Computed values

formula  system  functional  remark  initial-state Ga 1s core-level shift (CLS) from the mean Ga binding energy in the defect-free film [eV]  Ga 1s binding energy shift in the initial-state approximation, relative to the same atom without the defect [eV]
amorphous In-Ga oxide (In:Ga = 1:5)  Ga atom (bonded to 4 O; 2.98 Å from the defect) at an O vacancy with two H 4.0 and 5.8 Å away (charge +2; as one H on metal and a hydroxyl; the missing O was bonded to 3 Ga; the metals nearest to the vacant site are Ga at 2.1 Å, Ga at 2.2 Å, Ga at 2.6 Å, Ga at 2.8 Å and Ga at 3.0 Å)  r2SCAN  not checked against measurements; a learned potential made the glass; includes a lasting rearrangement of the glass; without the cell's charged background, about 0.2 eV higher per unit of positive charge; with the core hole its sign may differ  0.36  0.38